First-principles data

Calculations on LaTeCl [P4/nmm] with r2SCAN+rVV10 yield a ΔE_f of -2.36 eV/atom.
Calculations on KCO3 [P-1] with r²SCAN yield an ω_max(Γ) without LO-TO splitting of 1735 cm-1, a scattering efficiency S of the strongest band at Raman shifts from 700 to 1400 cm⁻¹ of 179.2 10⁻⁹ per cm and steradian, a total Raman scattering efficiency in the 700–1400 cm⁻¹ range (excluding LO modes) of 382.2 10⁻⁹ per cm and steradian and an area of the most intense Raman band in the 700–1400 cm⁻¹ range as a percentage of the full-spectrum area of 29 %.
Calculations on triclinic C2N2O5Ti2 [#2] with r2SCAN+rVV10 yield a volumetric mass density of 2.63 g cm⁻³, a formation energy with respect to competing phases of 751 meV/atom and an energy of cohesion of 5.75 eV/atom.
With r2SCAN with spin-orbit coupling, by independent particles and with the shift to HSE06's gap, we obtain for hexagonal P4Si2W [#194] (gap: HSE06, wavelength: 589, thickness: 500) a difference in optical absorption threshold between polarizations including spin-orbit interaction of 1.49 eV, an absorption coefficient α at λ = 589 nm (SOC included) of 10.74 per μm, a maximum theoretical photovoltaic efficiency of a 500 nm thick absorber layer including spin-orbit coupling of 15.1 % and an IPA optical dielectric constant including spin-orbit interaction of 14.38.